According to r²SCAN+rVV10, Br-for-OH exchanged GaN(10-10) at 6.1 per nm², with one OH on each top Ga and one H on each top N before the exchange (surface unit cell of 0.99 nm²) (remark: from a provisional projection) has a baseline mean ICOHP per surviving Ga–N back bond, prior to modification, surface Ga that goes on to bond 1 added Br of -5.52 eV and a mean ICOHP of remaining gallium–nitrogen back bonds after the modification at surface Ga attached to 1 added Br of -5.42 eV.
At the LAK on r²SCAN geometries level, a Ga atom (neighbours O at 1.80, 1.83 and 1.90 Å; H at 1.67 Å; nearest metal Ga at 3.15 Å; 1.67 Å from the defect) at an O vacancy holding one H (charge 0; as H on metal; the missing O was bonded to 2 Ga and 1 Zn; nearest metals Ga at 2.0 Å, Zn at 2.0 Å, Ga at 2.1 Å, Ga at 3.4 Å and Zn at 3.9 Å) in amorphous multicomponent oxide with In, Ga and Zn cations in a mole ratio of 1:3:2 (remark: not checked against measurements; a learned potential made the glass; the isotropic part lacks core polarization; this form is never the stable one in HSE06) shows a ⁶⁹Ga isotropic hyperfine coupling constant of 141 MHz, a principal ⁶⁹Ga hyperfine coupling constant of smallest magnitude of 132 MHz, an intermediate-magnitude ⁶⁹Ga A-tensor principal component of 133 MHz and a largest-magnitude principal value of the ⁶⁹Ga hyperfine tensor of 158 MHz.
According to r²SCAN ΔSCF on r²SCAN+rVV10 geometries, an O atom (bonded to H and O, and to Ga of the surface) of intact adsorbed H2O2 on clean (110)-oriented In₀.₅Ga₀.₅As surface (surface coverage 0.69 nm⁻²) (remark: not checked against measurements; the alloy is an ordered stand-in; at best metastable, as a reacted form is lower) has a ΔE_IS(O 1s) relative to O bonded to H and O in gaseous H₂O₂ of 1.51 eV.
According to DFT-r2SCAN, an O atom (bonded to 1 In and 2 Ga; 3.61 Å from the defect) at interstitial H (charge -1; as a hydroxyl; nearest metals Ga at 2.5 Å, In at 2.6 Å, In at 2.7 Å, In at 3.0 Å and In at 3.2 Å) in amorphous multicomponent oxide with In, Ga and Zn cations in a mole ratio of 2:3:1 (remark: not checked against measurements; a learned potential made the glass; it may ionize in a larger cell; metals trap two of the electrons, and in HSE06 such forms are almost never as stable as charge +1; without the cell's charged background, about 0.2 eV higher per unit of positive charge; with the core hole its sign may differ) has an O 1s BE shift (initial state only) vs. mean O BE of the defect-free film of -0.15 eV and an initial-state contribution to the O 1s binding energy shift, referenced to the same atom with no defect present of -0.01 eV.
According to r²SCAN+rVV10, the etch step CH3F(g) → CH3 (on 2 Cu) + F (on 2 Cu) (CH3F breaking its C-F bond) on bare Cu(110) (1.08 nm² cell) (remark: its electronic state is in doubt) has a F-C separation at the saddle point (bond broken in the reaction) of 2.01 Å and a ν_imag of the transition state (lower bound) of 423 1/cm.
According to r²SCAN on HSE06 geometries, vanadium (V, which isn't a vacancy) on Ti's site in anatase TiO2 in I41/amd (charge 0, spin 1/2, about Cs symmetry, nucleus: O with 2 Ti at 1.91 to 1.97 Å and 1 V at 1.95 Å, 1.95 Å from the atom with the most spin, mean of 2 alike) (remark: in a test radical the isotropic part was over 25% off the all-electron value) has an isotropic part of the ¹⁷O hyperfine tensor of -0.70 MHz and an A_dip(¹⁷O) (A∥ = A_iso + 2A_dip) of -3.25 MHz.
According to PBEsol ΔSCF on r²SCAN geometries, Al on Zn's site next to interstitial H in zinc-blende ZnS in F-43m (charge 0, atom: S with 1 Al at 2.32 Å and 3 Zn at 2.34 to 2.37 Å, 2.3 Å from the defect) (remark: such values missed their lab check, which had only other elements) has a S 2p binding energy shift with respect to the pristine bulk of 0.04 eV.
At the ωB97M-V/SMD//B3LYP-D4 level, the Si–C bond-breaking reaction of SiF₃-CH₂CH₂SiH₃ (a cluster modeling SiC or SiCO) with HF₂⁻ in water (explicit solvation by 3 further H2O, 1 mol dm⁻³ etchant, by an associative mechanism) (remark: this method missed its lab check) shows a Gibbs free energy of the reactant complex relative to the separated reactants at 25 °C of 28.8 kJ mol⁻¹, a free energy of the Si–F bond-forming transition state TS1 relative to the isolated reactants at 25 °C of 29.0 kJ mol⁻¹, a ΔG of the first intermediate (adduct) vs. separated reactants at 25 °C of 1.5 kJ mol⁻¹, a Gibbs energy change from the separated reactants to transition state 2 (formation of the Si–F bond accompanied by hydrogen transfer) at 25 °C of 32.4 kJ mol⁻¹, a Gibbs free energy of the second intermediate (adduct) relative to the separated reactants at 25 °C of 25.4 kJ mol⁻¹ and a Gibbs energy of the third transition state relative to the separated reactants (Si-C breaking and H transfer, 25 °C) of 104.9 kJ mol⁻¹.
According to DFT-r2SCAN, a Ga atom (bonded to 5 O at 1.85 to 2.11 Å) (the higher in coupling of 2 such) in amorphous ternary oxide containing indium and gallium in a mole ratio of 1 to 2 (quenched sample no. 3, free of defects) (remark: such values missed their lab check; a learned potential made the glass) has a ⁷¹Ga quadrupolar coupling constant C_Q of 24.6 MHz and an EFG asymmetry parameter η of 0.71.
At the DFT-HSE06 level, the (Ca_Hf–Ta_Hf) defect complex in baddeleyite-type hafnium(IV) oxide (charge 0, spin 1/2, about C1 symmetry, nucleus: Hf with 7 O at 1.97 to 2.38 Å, 2.11 Å from the atom with the most spin) (remark: this charge is never the stable one; the isotropic part lacks core polarization) shows an A_iso(¹⁷⁷Hf) of -24.2 MHz and a dipolar ¹⁷⁷Hf hyperfine coupling constant T (A∥ = a_iso + 2T) of 1.61 MHz.
According to DFT-r2SCAN, the point defect Se_O in bixbyite diindium trioxide in Ia-3, No. 206 (μ_tot(q = +6) = 0 μB, μ_tot(q = +5) = 1 μB) (remark: it has rearranged away from the named sites; one charge is never the lowest (negative U); an unsure charge correction; this method missed its lab check) has a trap level E_t − E_v (+6/+5) of 0.03 eV and a trap depth E_c − E_t (+6/+5) of 1.64 eV.
At the harmonic transition-state theory on optB88-vdW//rev-vdW-DF2 level, the reaction Rh(hfac)(CO)2* → Rh(CF3C(O)CC(CF3)O)(CO)2* + H* on Rh(111) precovered with 7.6 H per nm² (1.57 nm² cell, hfac: hexafluoroacetylacetonate) (remark: the same calculation in rev-vdW-DF2 missed its lab check on clean surfaces' barriers; may be too fast, as any rise to the separated fragments isn't counted) shows a log10 of the rate constant of the forward reaction in s⁻¹ at 200 °C of -0.8, a log10 of the rate constant of the forward reaction in s⁻¹ at 300 °C of 1.7, a log10 of the rate constant of the forward reaction in s⁻¹ at 400 °C of 3.5 and a log10(reaction probability per collision from the gas) at 300 °C, site blocking by the layer ignored of 0.0.
According to PBEsol on r²SCAN+rVV10 geometries, a free-standing (111) film of 6 cation layers cut from polar orthorhombic (Pca21) Hf0.5Zr0.5O2 (polar axis c, Hf and Zr in alternate planes, with 1 × (OH⁻ added on the positive face and H⁺ added on the negative face), doped with 1 Sr for Hf and 1 O vacancy per 45 Å² cell, dopants in the middle layers) (remark: not checked against measurements; the doped film is only metastable; includes a rearrangement of a face; sensitive to the arrangement of H; its sign can depend on which middle layer the dopants took) has a change in vacuum-level offset upon doping (positive-polarization face minus negative-polarization face) of 0.99 eV.
At the r²SCAN+rVV10 level, initially clean InP(110) with 6.1 adsorbed HCl molecules per nm² (surface unit cell of 1.47 nm²) (remark: a rebuilt layer, which a real surface needn't reach; this method missed its lab check on level shifts) shows a shift of the vacuum level from the unmodified surface, relative to the potential deep in the slab of 1.59 eV.
According to transition-state theory on ωB97M-V//r²SCAN+rVV10, the reaction O-Sn(iPr)(NMe2)2* + H2O → O-Sn(iPr)(NMe2)(OH)* + HNMe2 (co-reactant's ligand exchange; following O-H* + Sn(iPr)(NMe2)3 → O-Sn(iPr)(NMe2)2* + HNMe2; the grafted Sn is bonded to one O and one OH of the surface) on hydroxylated wurtzite ZnO(0001), with 5.6 bridging OH per nm² (1.08 nm² cell) (remark: r2SCAN+rVV10 missed its lab check on barriers; a higher saddle may lie on the way; a lower path may exist; the barrier may be largely the molecule's release from another site; the polar slab has an unscreened field) has a decadic logarithm of the rate per available site in 1/s, from the gas phase over the barrier, at 1 Torr and 200 °C of 1.2, a decadic logarithm of the rate per available site in 1/s, from the gas phase over the barrier, at 1 Torr and 300 °C of 1.3, a decadic logarithm of the rate per available site in 1/s, from the gas phase over the barrier, at 1 Torr and 400 °C of 1.4, a log10 of the rate constant in s⁻¹ from the adsorbed state at 100 °C of -0.6, a log10 of the rate constant in s⁻¹ from the adsorbed state at 200 °C of 2.4 and a log10 of the rate constant in s⁻¹ from the adsorbed state at 300 °C of 4.3.
According to LAK with a full core hole on r²SCAN geometries, an O atom (neighbours In at 2.05 Å (which has 5 O), In at 2.11 Å (5 O), In at 2.12 Å (6 O)) in amorphous multicomponent oxide with In, Ga and Zn cations in a mole ratio of 10:1:1 (no defects, quench #7, broadening = 1 eV, energy calibrated to expt. ZnO peak) (remark: not checked against measurements; a learned potential made the glass) has an O K-edge absorption cross section at the 1st of 4 peaks of 0.90 Mb, a σ_peak (O K-edge, 2nd of 4 peaks) of 0.61 Mb, a σ_peak (O K-edge XAS, peak 3 of 4) of 0.62 Mb and a cross section at the 4th of 4 maxima in the O K-edge XANES of 0.44 Mb.